Computed values

Task: estimate the r²SCAN+rVV10 result for P63/mmc CrSb(0001) on P63/mmc C(0001).
Answer: work of separation (WoS) 0.706 J/m², shortest nearest-neighbour distance across the interface 2.63 Å and work function of the film minus that of the substrate -0.974 eV

Q: What does r²SCAN+rVV10 give for the trigonal CaZn2P2(10-11)/tetragonal BaTiO3(100) interface?
A: The work of separation (WoS) is 1.28 J/m², the shortest nearest-neighbour distance across the interface is 2.31 Å and the interface dipole barrier is 0.0757 eV.

Task: estimate the r²SCAN+rVV10 with HSE06 band edges result for cubic RuAl(100) on a monoclinic Y2Si2O7(010) substrate (remark: this method failed a lab check: a barrier's change between two metals on one substrate).
Answer: n-type Schottky barrier 2.83 eV and p-type Schottky barrier 3.79 eV

Task: estimate the r²SCAN+rVV10 with HSE06 band edges result for tetragonal ZrO2(100)/monoclinic ScAl3N4(010) [wurtzite (11-20)].
Answer: valence band offset Ev(film) − Ev(substrate) -1.63 eV and conduction band offset Ec(film) − Ec(substrate) -0.977 eV

Task: estimate the HSE06+SOC result for the junction between In0.875Al0.125As0.625P0.375 and InP on InP(001).
Answer: conduction band offset Ec(second layer) − Ec(first layer) 0.125 eV, valence band offset Ev(first layer) − Ev(second layer) 0.297 eV, theoretical band gap Eg of the first layer 0.963 eV and theoretical band gap Eg of the second layer 1.38 eV

Q: What does r²SCAN+rVV10 with HSE06 band edges give for cubic TbHg(100) on a cubic BaF2(111) substrate (remark: this method failed a lab check: a barrier's change between two metals on one substrate; 4f levels left out)?
A: The n-type Schottky barrier is 1.19 eV and the p-type Schottky barrier is 7.64 eV.

Task: estimate the r²SCAN with HSE06 band edges result for TiN on top of AlGaAs2(110) (remark: this method failed a lab check: a barrier's change between two contacts on one III–V crystal; this method failed a lab check: a barrier's change between two nitrides or other such compounds on Si or Ge).
Answer: n-type Schottky barrier 0.746 eV and p-type Schottky barrier 0.993 eV

Q: What does r²SCAN+rVV10 give for beta-ZnC2O4?
A: The bulk modulus is 63 GPa.